Simulation summary

PBE0-D4//rev-vdW-DF2 gives solid Ir(cod)(C5H6B) (C5H6B has SMILES B1C=CC=C[CH-]1) (molecular crystal, space group P21/c, 4 formula units per primitive cell, hypothetical packing copied from the Rh analogue, an ordered model of a disordered crystal) (remark: the same calculation in rev-vdW-DF2 missed its lab check on differences between like compounds) an electronic energy change on sublimation (no vibrational terms) of 90.3 kJ mol⁻¹, an enthalpy of sublimation at 298 K, estimated as the static sublimation energy minus 2RT of 85.3 kJ mol⁻¹ and a dispersion component (D4) of the static energy of sublimation of 106.5 kJ mol⁻¹.
r2SCAN-D4//rev-vdW-DF2 predicts that the sublimation 1/2 Ag2(C10H19N2)2(s) → AgC10H19N2(g) (C10H19N2 has SMILES CC(C)(C)N=C1CCC(C)(C)[N-]1) (molecular crystal, space group P21/c, 2 formula units per primitive cell) (remark: the same calculation in rev-vdW-DF2 missed its lab check on differences between like compounds) has an electronic energy change on sublimation (no vibrational terms) of 263.2 kJ mol⁻¹ and an enthalpy of sublimation at 298 K, estimated as the static sublimation energy minus 2RT of 258.2 kJ mol⁻¹.
r2SCAN-D4//rev-vdW-DF2 gives the sublimation of 1/2 mol of solid Nb2Br10 to give 1 mol of gaseous NbBr5 (molecular crystal, space group P-1, 1 formula unit per primitive cell) (remark: the same calculation in rev-vdW-DF2 missed its lab check on differences between like compounds) an electronic energy change on sublimation (no vibrational terms) of 82.3 kJ mol⁻¹ and a Δ_subH at 298 K of 77.4 kJ mol⁻¹.
PBE0-D4//rev-vdW-DF2 predicts that solid Zr(C13H19)(C7H7) (C13H19 has SMILES C=C(C)[CH-]C1=CCC2CC1C2(C)C, C7H7 has SMILES C1=CC=C[CH-]C=C1) (molecular crystal, space group P212121, 4 formula units per primitive cell) (remark: the same calculation in rev-vdW-DF2 missed its lab check on differences between like compounds) has an electronic energy change on sublimation (no vibrational terms) of 105.9 kJ mol⁻¹, an enthalpy of sublimation at 298 K, estimated as the static sublimation energy minus 2RT of 100.9 kJ mol⁻¹ and a dispersion component (D4) of the static energy of sublimation of 119.2 kJ mol⁻¹.
r2SCAN-D4//rev-vdW-DF2 gives the sublimation Ga2(C7H17N2)2H4(s) → Ga2(C7H17N2)2H4(g) (C7H17N2 has SMILES CN(C)CC(C)(C)C[NH-]) (molecular crystal, space group P21/c, 2 formula units per primitive cell) (remark: the same calculation in rev-vdW-DF2 missed its lab check on differences between like compounds) an electronic energy change on sublimation (no vibrational terms) of 123.8 kJ mol⁻¹, an enthalpy of sublimation at 298 K, estimated as the static sublimation energy minus 2RT of 118.9 kJ mol⁻¹ and a dispersion component (D4) of the static energy of sublimation of 84.5 kJ mol⁻¹.
r2SCAN+rVV10//rev-vdW-DF2 gives solid Cu(C5H2F7N2)2 (C5H2F7N2 has SMILES N=C(C(F)=C([NH-])C(F)(F)F)C(F)(F)F) (molecular crystal, space group P21/c, 4 formula units per primitive cell) (remark: the same calculation in rev-vdW-DF2 missed its lab check on differences between like compounds) an electronic energy change on sublimation (no vibrational terms) of 146.2 kJ mol⁻¹ and an enthalpy of sublimation at 298 K, estimated as the static sublimation energy minus 2RT of 141.2 kJ mol⁻¹.
r2SCAN-D4//rev-vdW-DF2 predicts that solid Ga(PMe3)Cl3 (molecular crystal, space group P21/m, 2 formula units per primitive cell, hypothetical packing copied from the Al analogue) (remark: the same calculation in rev-vdW-DF2 missed its lab check on differences between like compounds) has an electronic energy change on sublimation (no vibrational terms) of 116.0 kJ mol⁻¹, a Δ_subH at 298 K of 111.2 kJ mol⁻¹ and a dispersion component (D4) of the static energy of sublimation of 46.6 kJ mol⁻¹.
r2SCAN-D4//rev-vdW-DF2 gives the Ho(C5H5)3 crystal (molecules joined by long bonds, space group P21/c, 8 formula units per primitive cell) (remark: the same calculation in rev-vdW-DF2 missed its lab check on differences between like compounds) an electronic energy change on sublimation (no vibrational terms) of 115.7 kJ mol⁻¹, an enthalpy of sublimation at 298 K, estimated as the static sublimation energy minus 2RT of 110.8 kJ mol⁻¹ and a dispersion component (D4) of the static energy of sublimation of 64.7 kJ mol⁻¹.
r2SCAN-D4//rev-vdW-DF2 predicts that solid Ga(CH6N2)(Me)3 (CH6N2 has SMILES CNN) (molecular crystal, space group P21/c, 4 formula units per primitive cell) (remark: the same calculation in rev-vdW-DF2 missed its lab check on differences between like compounds) has an electronic energy change on sublimation (no vibrational terms) of 90.3 kJ mol⁻¹, a Δ_subH at 298 K of 85.3 kJ mol⁻¹ and a dispersion component (D4) of the static energy of sublimation of 37.6 kJ mol⁻¹.
PBE0-D4//rev-vdW-DF2 predicts that the sublimation 1/2 Al2(OSiMe3)2H4(s) → AlC3H11OSi(g) (molecular crystal, space group C2/c, 2 formula units per primitive cell) (remark: the same calculation in rev-vdW-DF2 missed its lab check on differences between like compounds) has an electronic energy change on sublimation (no vibrational terms) of 184.8 kJ mol⁻¹ and an enthalpy of sublimation at 298 K, estimated as the static sublimation energy minus 2RT of 179.8 kJ mol⁻¹.
r2SCAN-D4//rev-vdW-DF2 gives the sublimation of crystalline Nb2Cl10 as intact molecules (molecular crystal, space group C2/m, 3 formula units per primitive cell) (remark: the same calculation in rev-vdW-DF2 missed its lab check on differences between like compounds) an electronic energy change on sublimation (no vibrational terms) of 97.2 kJ mol⁻¹, a Δ_subH at 298 K of 92.1 kJ mol⁻¹ and a dispersion component (D4) of the static energy of sublimation of 63.7 kJ mol⁻¹.
r2SCAN-D4//rev-vdW-DF2 gives the BiCl3 crystal (molecular crystal, space group Pnma) (remark: the same calculation in rev-vdW-DF2 missed its lab check on differences between like compounds; the crystal's bond lengths may be wrong, to judge by measurements; the molecule's bonding changes as it leaves the crystal) an electronic energy change on sublimation (no vibrational terms) of 117.7 kJ mol⁻¹, a Δ_subH at 298 K of 113.0 kJ mol⁻¹ and a dispersion component (D4) of the static energy of sublimation of 36.5 kJ mol⁻¹.
PBE0-D4//rev-vdW-DF2 gives the sublimation of crystalline Nb2I10 as intact molecules (molecular crystal, space group P-1, 1 formula unit per primitive cell) (remark: the same calculation in rev-vdW-DF2 missed its lab check on differences between like compounds) an electronic energy change on sublimation (no vibrational terms) of 227.3 kJ mol⁻¹, a Δ_subH at 298 K of 222.4 kJ mol⁻¹ and a dispersion component (D4) of the static energy of sublimation of 237.1 kJ mol⁻¹.
r2SCAN-D4//rev-vdW-DF2 predicts that solid Ru(C5Me5)(C11H11) (C11H11 has SMILES Cc1ccc(C)[c-]2cccc12) (molecular crystal, space group P21/c, 4 formula units per primitive cell) (remark: the same calculation in rev-vdW-DF2 missed its lab check on differences between like compounds) has an electronic energy change on sublimation (no vibrational terms) of 109.3 kJ mol⁻¹, an enthalpy of sublimation at 298 K, estimated as the static sublimation energy minus 2RT of 104.4 kJ mol⁻¹ and a dispersion component (D4) of the static energy of sublimation of 76.5 kJ mol⁻¹.
rev-vdW-DF2 predicts that solid Ir(hfac)3 (molecular crystal, space group P21/c, 4 formula units per primitive cell, hypothetical packing copied from the Cr analogue) (remark: this method missed its lab check on differences between like compounds; this functional's sublimation energies depend on the pseudopotentials) has an electronic energy change on sublimation (no vibrational terms) of 121.8 kJ mol⁻¹, an enthalpy of sublimation at 298 K, estimated as the static sublimation energy minus 2RT of 116.9 kJ mol⁻¹, a negative of the intermolecular contribution to the lattice energy (−U_inter) of 128.5 kJ mol⁻¹ and an energy change on relaxing an isolated molecule from its crystal geometry of -6.7 kJ mol⁻¹.
rev-vdW-DF2 predicts that solid Zr(C8H14NO2)2(OtBu)2 (C8H14NO2 has SMILES CC1(C)COC(C(C)(C)[O-])=N1) (molecular crystal, space group P21/c, 4 formula units per primitive cell, an ordered model of a disordered crystal) (remark: this method missed its lab check on differences between like compounds; this functional's sublimation energies depend on the pseudopotentials) has an electronic energy change on sublimation (no vibrational terms) of 135.3 kJ mol⁻¹, an enthalpy of sublimation at 298 K, estimated as the static sublimation energy minus 2RT of 130.3 kJ mol⁻¹, a negative of the intermolecular contribution to the lattice energy (−U_inter) of 140.7 kJ mol⁻¹ and an energy change on relaxing an isolated molecule from its crystal geometry of -5.4 kJ mol⁻¹.